An H atom (neighbours Ga at 1.75 Å (which has 4 O), Ga at 1.77 Å (4 O); nearest O at 2.56 and 2.69 Å) at an O vacancy holding two H (charge +2; as one H on metal and a hydroxyl; the missing O was bonded to 1 In and 2 Ga; nearest metals Ga at 1.8 Å, Ga at 2.0 Å, In at 2.6 Å, In at 3.3 Å and In at 3.3 Å) in amorphous In-Ga mixed oxide with a molar In-to-Ga ratio of 2:1 was studied in HSE06 on r2SCAN geometries (remark: such values missed their lab check, which had only other elements; a learned potential made the glass; includes a lasting rearrangement of the glass), where its ²H quadrupolar coupling constant (C_Q) equals 0.076 MHz and its quadrupolar asymmetry parameter η<sub>Q</sub> equals 0.08.